Calculated properties

Calculations on the etch step (*Si)(*SiH)2Si• + XeF2(g) → (*Si)(*SiH)2SiF + XeF(g) (the dangling bond taking F from XeF2) on Si(110), with one H on each top Si atom (1.25 nm² cell) with r2SCAN+rVV10 yield a zero-point vibrational energy (ZPVE) correction to the barrier height from the adsorbed state of -0.03 eV, a zero-point energy difference, transition state minus isolated reactants of -0.02 eV and a change in zero-point energy upon adsorption, before reaction of 0 eV.
With r2SCAN+rVV10, we obtain for the reaction O-H* + MnCp2 → O-Mn(C5H5)* + CpH (first ligand exchange) on α-cristobalite SiO2(101) with 4.9 single Si-OH groups per nm² (in-plane supercell area 1.63 nm²) a ZPE(TS) − ZPE(adsorbed state) of -0.19 eV, a zero-point vibrational contribution to the energy of the activated complex, relative to the separated reactants of -0.11 eV, a change in zero-point energy on adsorption, before reaction of 0.07 eV and a ΔZPE of reaction (separated reactants → separated products) of -0.01 eV.